Formula & Symmetry & Case & Theory & Remark & Result \\
\hline
antifluorite K2O & #225 & uniaxial strain ∥ [111]: +1.6% & GGA-PBEsol & - & energy relative to the unstrained cell 0.338 meV/atom; uniaxial stress, positive in tension 0.361 GPa \\
Cs2BaSnI6 & #83 & biaxial ε_∥ = -1%, (001) plane & PET-MAD-S 1.6 (machine-learned potential) & - & energy relative to the unstrained cell 0.961 meV/atom; mean in-plane stress, positive in tension -0.306 GPa \\
Mo2S3Se & #156 & uniaxial strain ∥ [1-100]: +0.5% & MACE-MPA-0+D3(BJ) (machine-learned potential) & - & energy relative to the unstrained cell 0.355 meV/atom; uniaxial stress, positive in tension 1.247 GPa \\
Mo3WS5Se3 & #156 & biaxial ε_∥ = +1.6%, (0001) plane & PBE+D3(BJ) & - & energy relative to the unstrained cell 7.124 meV/atom; mean in-plane stress, positive in tension 3.980 GPa \\
Co6PtNi & #187 & uniaxial strain ∥ [0001]: -1.6% & SevenNet-l3i5 (machine-learned potential) & - & energy relative to the unstrained cell 3.217 meV/atom; uniaxial stress, positive in tension -5.607 GPa \\
Cu2ZnO4 & I41/amd & +2% biaxial strain in the (110) plane, other dimensions held & CHGNet 0.3.0 (machine-learned potential) & - & energy relative to the unstrained cell 2.611 meV/atom; mean in-plane stress, positive in tension 1.951 GPa \\
T′-La2CuO4 & - & uniaxial strain ∥ [100]: +0.5% & GGA-PBEsol & - & energy relative to the unstrained cell 0.142 meV/atom; uniaxial stress, positive in tension 0.759 GPa \\
Hf3ZrNb2N6 & #156 & biaxial ε_∥ = -2%, (0001) plane & PET-MAD-S 1.6 (machine-learned potential) & - & energy relative to the unstrained cell 8.311 meV/atom; mean in-plane stress, positive in tension -5.625 GPa \\
MgZnO2 & #115 & biaxial ε_∥ = +0.75%, (001) plane & rigid-ion Morse (force field) & - & energy relative to the unstrained cell 0.270 meV/atom; mean in-plane stress, positive in tension 0.473 GPa \\
MgAg5Cd4 & #123 & biaxial ε_∥ = -1%, (110) plane & PET-OMAD-S (machine-learned potential) & - & energy relative to the unstrained cell 1.807 meV/atom; mean in-plane stress, positive in tension -1.659 GPa \\
Sc4AlN5 & R-3m & +1.2% shear strain between [11-20] and [1-100] & GGA-PBE & - & energy relative to the unstrained cell 0.730 meV/atom; shear stress 1.780 GPa \\
rhombohedral RbGeI3 & R3m & -1.5% biaxial strain in the (10-10) plane & PET-MAD-S 1.6 (machine-learned potential) & - & energy relative to the unstrained cell 0.884 meV/atom; mean in-plane stress, positive in tension -0.226 GPa \\
Ni6GeSi5 & #25 & (001)-plane biaxial strain: -3.6%, cell clamped out of plane & GGA-PBEsol & doubtful & energy relative to the unstrained cell 41.13 meV/atom \\
willemite-II Si3N4 & - & biaxial ε_∥ = -1.2%, (111) plane & GGA-PBEsol & - & energy relative to the unstrained cell 5.484 meV/atom; mean in-plane stress, positive in tension -7.527 GPa \\
TiPtSTe3 & - & 2D sheet, in-plane ε_xx = ε_yy = -1.5% & PET-OMat-S (machine-learned potential) & - & energy relative to the unstrained cell 3.464 meV/atom; mean in-plane stress, positive in tension -0.987 N/m \\
NaCuO & #139 & (001)-plane biaxial strain: +2%, cell clamped out of plane & MACE-MPA-0 (machine-learned potential) & - & energy relative to the unstrained cell 4.196 meV/atom; mean in-plane stress, positive in tension 2.001 GPa \\
InGaN2 & P3m1 & +3% biaxial strain in the (11-20) plane, other dimensions held & PET-OMAD-S (machine-learned potential) & - & energy relative to the unstrained cell 25.31 meV/atom; mean in-plane stress, positive in tension 9.450 GPa \\
Mn2FeNi & #123 & uniaxial strain ∥ [110]: -0.75% & MEAM (force field) & - & energy relative to the unstrained cell 0.308 meV/atom; uniaxial stress, positive in tension -1.073 GPa \\
CuZr & #8 & biaxial ε_∥ = -1.5%, (010) plane & MACE-MPA-0 (machine-learned potential) & - & energy relative to the unstrained cell 2.875 meV/atom; mean in-plane stress, positive in tension -1.786 GPa \\
Pb4SSe2Te & R3m & +1% biaxial strain in the (0001) plane & PET-OMat-S (machine-learned potential) & - & energy relative to the unstrained cell 1.094 meV/atom; mean in-plane stress, positive in tension 0.562 GPa \\
epsilon-Cu3Sn & Pmmn & +3.6% biaxial strain in the (001) plane, other dimensions held & GGA-PBEsol & doubtful & energy relative to the unstrained cell 28.24 meV/atom \\
Hf2ZrTiO8 & I-4 & +2.4% biaxial strain in the (100) plane & CHGNet 0.3.0+D3(BJ) (machine-learned potential) & - & energy relative to the unstrained cell 5.438 meV/atom; mean in-plane stress, positive in tension 4.616 GPa \\
HfTiO4 & #8 & biaxial ε_∥ = +1%, (010) plane & r²SCAN & - & energy relative to the unstrained cell 2.599 meV/atom; mean in-plane stress, positive in tension 3.356 GPa \\
Sn2GeSi3N8 & #6 & biaxial ε_∥ = -2%, (001) plane & SevenNet-l3i5 (machine-learned potential) & - & energy relative to the unstrained cell 9.114 meV/atom; mean in-plane stress, positive in tension -5.702 GPa \\